{"formula": "cotunnite-type PbBr2", "sg": "Pnma", "case": "(100) surface, ending in Br over Br and Pb", "xc": "r²SCAN+rVV10", "empty surface states below conduction bottom [eV]": 0.23, "tensile surface stress averaged over directions [N/m]": 0.6}
{"formula": "AlN", "case": "Ca migration by the interstitial mechanism, wurtzite, charge +2", "xc": "RPA+ on HSE06's orbitals", "remark": "this method missed its lab check", "migration barrier (within the (0 0 1) plane) [eV]": 0.77}
{"formula": "La5 Ru2", "sg": "C2/c", "case": "(110) face, outermost layer La, subsurface Ru", "xc": "DFT (r2SCAN)", "work function [eV]": 2.58}
{"formula": "Al2 O3", "case": "Cl diffusing interstitially, θ-phase, 1+ charge state", "xc": "CCSD(T) embedded in RPA+", "remark": "this method missed its lab check", "migration barrier (along [0 1 0]) [eV]": 0.25}
{"formula": "Cs2SrV4O12", "sg": "P4/mmm", "case": "(100) surface, ending in half a plane of CsSr over 4 O", "xc": "DFT (r2SCAN)", "surface energy [J/m²]": 0.52}
{"formula": "Mg1 S1 Se1 Zn1", "sg": "R3m", "case": "V_S defect", "xc": "r²SCAN with HSE06 band edges", "remark": "further charges may be stable", "zero phonon line (electron capture at charge +2) [eV]": 1.56, "relaxation energy (electron capture at charge +2) [eV]": 1.11, "mean phonon energy (electron capture at charge +2) [meV]": 16, "lower bound on the Huang Rhys factor (electron capture at charge +2)": 70.0, "classical barrier to nonradiative capture (electron capture at charge +2) [eV]": 0.04}
{"formula": "As2 Cd3 O8", "sg": "P2_1/c", "case": "O_i defect", "xc": "DD-RSH-CAM", "transition level above valence band (+2/+1) [eV]": 1.39, "transition level below conduction band (+2/+1) [eV]": 3.95, "transition level above valence band (+1/0) [eV]": 2.37, "transition level below conduction band (+1/0) [eV]": 2.97, "transition level above valence band (0/-2) [eV]": 3.85, "transition level below conduction band (0/-2) [eV]": 1.49}
{"formula": "Ge1 H3 K1", "sg": "P2_1/m", "case": "As_Ge defect", "xc": "DD-RSH-CAM", "transition level above valence band (+1/-1) [eV]": 2.76, "transition level below conduction band (+1/-1) [eV]": 1.36}